1T-HfSe2 [P-3m1]
functional: an optimally tuned hybrid (PBE-based, with a spin-orbit correction)
excess of the minimum direct energy gap over E_g as predicted by the optimally tuned hybrid: 1.01 eV

T2-MgAl2C2 [P-3m1]
functional: an optimally tuned hybrid (PBE-based)
excess of the minimum direct energy gap over E_g as predicted by the optimally tuned hybrid: 1.32 eV
optimally tuned α_SR: 19.8 %
second central moment of the Wannier function used in the tuning procedure: 2.31 Å²

CaSi2B2O8 [Pnma]
functional: an optimally tuned hybrid (PBE-based)
excess of the minimum direct energy gap over E_g as predicted by the optimally tuned hybrid: 0.00 eV
optimally tuned α_SR: 37.0 %
second central moment of the Wannier function used in the tuning procedure: 0.81 Å²

BeLi2SiO4 [C2221]
functional: an optimally tuned hybrid (PBE-based)
excess of the minimum direct energy gap over E_g as predicted by the optimally tuned hybrid: 0.00 eV
optimally tuned α_SR: 37.1 %
second central moment of the Wannier function used in the tuning procedure: 0.83 Å²

LuCl3 [P63/mmc]
functional: an optimally tuned hybrid (PBE-based, with a spin-orbit correction)
excess of the minimum direct energy gap over E_g as predicted by the optimally tuned hybrid: 0.00 eV

Be2Rb2Si2O7 [Pnn2]
functional: an optimally tuned hybrid (PBE-based, with a spin-orbit correction)
excess of the minimum direct energy gap over E_g as predicted by the optimally tuned hybrid: 0.00 eV

Bi6MoO12 [R-3]
functional: an optimally tuned hybrid (PBE-based, with a spin-orbit correction)
excess of the minimum direct energy gap over E_g as predicted by the optimally tuned hybrid: 0.37 eV

Ga2SiTe [I-42d]
functional: an optimally tuned hybrid (PBE-based, with a spin-orbit correction)
excess of the minimum direct energy gap over E_g as predicted by the optimally tuned hybrid: 0.17 eV

zircon-type CrCaO4
functional: an optimally tuned hybrid (PBE-based)
excess of the minimum direct energy gap over E_g as predicted by the optimally tuned hybrid: 0.00 eV
optimally tuned α_SR: 21.3 %
second central moment of the Wannier function used in the tuning procedure: 1.06 Å²

AgCSO3F3 [R-3]
functional: an optimally tuned hybrid (PBE-based, with a spin-orbit correction)
excess of the minimum direct energy gap over E_g as predicted by the optimally tuned hybrid: 0.61 eV

orthorhombic GaAgS2
functional: an optimally tuned hybrid (PBE-based, with a spin-orbit correction)
excess of the minimum direct energy gap over E_g as predicted by the optimally tuned hybrid: 0.00 eV

La3BiO6 [R-3]
functional: an optimally tuned hybrid (PBE-based, with a spin-orbit correction)
excess of the minimum direct energy gap over E_g as predicted by the optimally tuned hybrid: 0.07 eV

InSr2F7 [P21/c]
functional: an optimally tuned hybrid (PBE-based, with a spin-orbit correction)
excess of the minimum direct energy gap over E_g as predicted by the optimally tuned hybrid: 0.01 eV

LuAlO3 [P63cm]
functional: an optimally tuned hybrid (PBE-based, with a spin-orbit correction)
excess of the minimum direct energy gap over E_g as predicted by the optimally tuned hybrid: 0.00 eV

PtAgO2 [P2/m]
functional: an optimally tuned hybrid (PBE-based, with a spin-orbit correction)
excess of the minimum direct energy gap over E_g as predicted by the optimally tuned hybrid: 0.24 eV

Pb2Pa2O7 [Cmmm]
functional: an optimally tuned hybrid (PBE-based, with a spin-orbit correction)
excess of the minimum direct energy gap over E_g as predicted by the optimally tuned hybrid: 0.48 eV

Zn2Sr2As3 [C2/m]
functional: an optimally tuned hybrid (PBE-based, with a spin-orbit correction)
excess of the minimum direct energy gap over E_g as predicted by the optimally tuned hybrid: 0.05 eV

Al4BaO7 [Pnma]
functional: an optimally tuned hybrid (PBE-based, with a spin-orbit correction)
excess of the minimum direct energy gap over E_g as predicted by the optimally tuned hybrid: 0.11 eV

K3GeTe3 [C2/c]
functional: an optimally tuned hybrid (PBE-based, with a spin-orbit correction)
excess of the minimum direct energy gap over E_g as predicted by the optimally tuned hybrid: 0.01 eV

wolframite TaInO4
functional: an optimally tuned hybrid (PBE-based, with a spin-orbit correction)
excess of the minimum direct energy gap over E_g as predicted by the optimally tuned hybrid: 0.18 eV

Mg2Te3O8 [C2/c]
functional: an optimally tuned hybrid (PBE-based, with a spin-orbit correction)
excess of the minimum direct energy gap over E_g as predicted by the optimally tuned hybrid: 0.07 eV

Ca2BaO3 [P-3m1]
functional: an optimally tuned hybrid (PBE-based, with a spin-orbit correction)
excess of the minimum direct energy gap over E_g as predicted by the optimally tuned hybrid: 0.21 eV

rooseveltite (BiAsO4)
functional: an optimally tuned hybrid (PBE-based, with a spin-orbit correction)
excess of the minimum direct energy gap over E_g as predicted by the optimally tuned hybrid: 0.11 eV

MgCu2GeSe4 [I-42m]
functional: an optimally tuned hybrid (PBE-based, with a spin-orbit correction)
excess of the minimum direct energy gap over E_g as predicted by the optimally tuned hybrid: 0.00 eV

UCa3O6 [R-3]
functional: an optimally tuned hybrid (PBE-based, with a spin-orbit correction)
excess of the minimum direct energy gap over E_g as predicted by the optimally tuned hybrid: 0.00 eV

Ga2Sr3O6 [P21]
functional: an optimally tuned hybrid (PBE-based, with a spin-orbit correction)
excess of the minimum direct energy gap over E_g as predicted by the optimally tuned hybrid: 0.04 eV

GaInAg2Te2Se2 [C2]
functional: an optimally tuned hybrid (PBE-based, with a spin-orbit correction)
excess of the minimum direct energy gap over E_g as predicted by the optimally tuned hybrid: 0.00 eV

GaCsS2-mC16
functional: an optimally tuned hybrid (PBE-based, with a spin-orbit correction)
excess of the minimum direct energy gap over E_g as predicted by the optimally tuned hybrid: 0.02 eV

MgGeP2 [I-42d]
functional: an optimally tuned hybrid (PBE-based, with a spin-orbit correction)
excess of the minimum direct energy gap over E_g as predicted by the optimally tuned hybrid: 0.00 eV

Cd3Te2S [P3m1]
functional: an optimally tuned hybrid (PBE-based, with a spin-orbit correction)
excess of the minimum direct energy gap over E_g as predicted by the optimally tuned hybrid: 0.00 eV

SbAs3Se6 [P21/m]
functional: an optimally tuned hybrid (PBE-based, with a spin-orbit correction)
excess of the minimum direct energy gap over E_g as predicted by the optimally tuned hybrid: 0.12 eV

BaBe2(BO3)2 [Fddd]
functional: an optimally tuned hybrid (PBE-based, with a spin-orbit correction)
excess of the minimum direct energy gap over E_g as predicted by the optimally tuned hybrid: 0.15 eV